LuOBiS2 in P4/nmm; r²SCAN+D3(BJ); calculated smallest direct gap: 1.007 eV